formula; space group; theory; result
YGa4; P2_1/m, #11; PBEsol; computed band-gap energy 0.00 eV
Al5GaN5As; P1, #1; HSE06; longest center-to-vertex distance in the N coordination polyhedron 2.040 Å